DFT results

According to DFT-PBEsol, La4N2S3 [C2/c] (-1.5% uniaxial strain along [010]) has an E_strain of 1.895 meV/atom and a uniaxial stress σ (positive in tension) of -1.764 GPa.

According to DFT-PBEsol, BaCuAl2 [R-3m, rhombohedral] has a volume per atom of 23.9 Å³ per atom.